Computed values

Zr5Ge2Te2 [Cmce]
functional: DFT (r2SCAN)
resistivity times mean free path along worst axis: 71.5 ×10⁻¹⁶ Ω m²

Y3ScAu4 [P4/mmm]
functional: DFT (r2SCAN)
resistivity times mean free path along worst axis: 16.0 ×10⁻¹⁶ Ω m²

V5Mo4Ni [P4/mmm]
functional: DFT (r2SCAN)
resistivity times mean free path along worst axis: 15.4 ×10⁻¹⁶ Ω m²
spin polarisation of current: -4 %

Pt6Bi2P [C2/m]
functional: DFT (r2SCAN)
resistivity times mean free path along worst axis: 22.1 ×10⁻¹⁶ Ω m²

CoAl5 [Pmma]
functional: DFT (r2SCAN)
resistivity times mean free path along worst axis: 21.6 ×10⁻¹⁶ Ω m²

CuGeTe4 [C2/m]
functional: r2SCAN+rVV10
resistivity times mean free path along worst axis: 12.5 ×10⁻¹⁶ Ω m²

Pt4Zn7Ga [P-1]
functional: DFT (r2SCAN)
resistivity times mean free path along worst axis: 25.5 ×10⁻¹⁶ Ω m²

ErCoGa5 [P4/mmm]
functional: DFT (r2SCAN)
resistivity times mean free path along worst axis: 27.2 ×10⁻¹⁶ Ω m²